{"formula": "Lu2ZrO5", "sg": "Cmcm", "case": "interstitial Si", "xc": "r²SCAN", "Eb of one added Si atom [eV]": -3.25, "ΔV_rel(Si_i) [Å^3]": 6.3, "ΔM_tot of the cell on adding one Si atom [μB]": 0.00}